Calculated properties

| compound | case | functional | remark | result |
|---|---|---|---|---|
| (101) face of alpha-cristobalite SiO2 carrying 4.9 hydroxyls per square nanometre as single silanols | C atom (in C2H7HfO2S; bonded to 3 H and O; one of 2 alike) of the adsorbed product of the step O-Hf(OMe)3* + H2S → O-Hf(OMe)2(SH)* + MeOH (earlier: Hf(OMe)4 monomer binds at O-H and loses OMe as MeOH), adsorbate coverage of 0.61 per nm² | PBEsol ΔSCF on r2SCAN+rVV10 geometries | its lab check passed, but had no case like this; the product may have lower forms | EB(C 1s) (adsorbate-free surface E_vac = 0, calibrated to one experimental line) 291.76 eV |
| bare Ru(0001) surface | C atom (in C5H7CuO2; bonded to 3 H and C; C-C 1.50 Å) of the adsorbed product of the step Cu(acac)2 → Cu(acac)* + acac*, adsorbate coverage of 0.99 per nm² | PBEsol ΔSCF on r2SCAN+rVV10 geometries | its lab check passed, but had no case like this; the product may have lower forms | binding energy of the C 1s photoemission line (zero at the Fermi level, calibrated using one measured line) 284.88 eV |